| crystal | system | method | remark | result |
|---|---|---|---|---|
| amorphous Si3N4 with 4.3 NH2 and 4.3 NH per 100 Å² of surface | reaction C2H3O2* + H2O → AcOH + OH* at a full inhibitor layer of acetic acid (bound by AcOH + NH2* → C2H3O2* + NH3; 4.3 per nm²), 1.16 nm² supercell, gas pressure 10 Pa | transition-state theory on HSE06-D3(BJ)//r2SCAN+rVV10 | r2SCAN+rVV10 missed its lab check on layers' densities and losses; its edge-sharing tetrahedra may be unusually reactive; one patch of a glass that a learned potential made; the slab has a lower form | Arrhenius activation energy of desorption of the gaseous product (250 °C) 0.73 eV; log10 of the rate constant of desorption of the gaseous product in s⁻¹ (250 °C) 10.5 |
| amorphous SiO2 with a methylated surface, used as a model of SiOCH, having 2.8 Si-CH3 and 1.4 OH per square nanometer | reaction O-H* + SiMe3(NMe2) → O-SiMe3* + HNMe2 (SiMe3(NMe2) = (dimethylamino)trimethylsilane), 1.45 nm² supercell, gas pressure 10 Pa | transition-state theory on HSE06-D3(BJ)//r2SCAN+rVV10 | not checked against measurements; one patch of a glass that a learned potential made; the slab may have a lower form | Arrhenius activation energy of desorption of the gaseous product (250 °C) 0.35 eV; log10 of the rate constant of desorption of the gaseous product in s⁻¹ (250 °C) 12.3 |
| amorphous HfO2 with 6.7 OH per nm² | reaction Mo(C6H6)2 → Mo(C6H6)* + C6H6, 1.19 nm² cell, gas at 10 Pa | transition-state theory on HSE06-D3(BJ)//r2SCAN+rVV10 | not checked against measurements; its electronic state is in doubt; one patch of a glass that a learned potential made | Arrhenius activation energy of desorption of the gaseous product (250 °C) 0.55 eV; log10 of the rate constant of desorption of the gaseous product in s⁻¹ (250 °C) 9.8 |
| amorphous Al2O3 film surface with an areal OH density of 7.2/nm² | reaction O-H* + Si(nPr)Cl3 → O-Si(nPr)Cl2* + HCl (Si(nPr)Cl3 = trichloro(propyl)silane), 1.11 nm² supercell, gas pressure 10 Pa | transition-state theory on r2SCAN+rVV10 | not checked against measurements; one patch of a glass that a learned potential made; other bonds change too; the slab has a lower form | Arrhenius activation energy of desorption of the gaseous product (250 °C) 0.42 eV; log10 of the prefactor of desorption of the gaseous product in s⁻¹ (250 °C) 15.2; log10 of the rate constant of desorption of the gaseous product in s⁻¹ (250 °C) 11.2 |